{"formula": "NaRuO3", "sg": "Cmcm", "xc": "r2SCAN meta-GGA", "net magnetic moment μ [μ_B/atom]": 0.00}
{"formula": "cubic Sr4Pt6O19", "sg": "I23", "xc": "DFT (PBEsol)", "net magnetic moment μ [μ_B/atom]": 0.00}
{"formula": "FeVO4", "sg": "I41md", "xc": "r²SCAN+U", "net magnetic moment μ [μ_B/atom]": 0.00}
{"formula": "tetragonal Hf2CuGa5", "sg": "P4/mmm", "xc": "r2SCAN meta-GGA", "net magnetic moment μ [μ_B/atom]": 0.00}
{"formula": "monoclinic CaHf2O5", "sg": "P2_1/c", "xc": "HSE06 hybrid DFT", "net magnetic moment μ [μ_B/atom]": 0.00}
{"formula": "orthorhombic (OF2)(PF5)", "sg": "Pmn2_1", "xc": "r²SCAN+rVV10", "net magnetic moment μ [μ_B/atom]": 0.00}
{"formula": "monoclinic Cu2CdGeSe3S", "sg": "Cm", "xc": "r2SCAN meta-GGA", "net magnetic moment μ [μ_B/atom]": 0.00}
{"formula": "rhombohedral Li2BiSbSe4", "sg": "R-3m", "xc": "r²SCAN+rVV10", "net magnetic moment μ [μ_B/atom]": 0.00}
{"formula": "tetragonal KTlRe2O8", "sg": "I-4", "xc": "r2SCAN meta-GGA", "net magnetic moment μ [μ_B/atom]": 0.00}
{"formula": "Tl2AgBrCl2", "sg": "P1", "xc": "r2SCAN meta-GGA", "net magnetic moment μ [μ_B/atom]": 0.00}
{"formula": "monoclinic AgCuIn2S4", "sg": "Pc", "xc": "r2SCAN meta-GGA", "net magnetic moment μ [μ_B/atom]": 0.00}
{"formula": "orthorhombic CsLaSiO4", "sg": "Pnma", "xc": "r2SCAN meta-GGA", "net magnetic moment μ [μ_B/atom]": 0.00}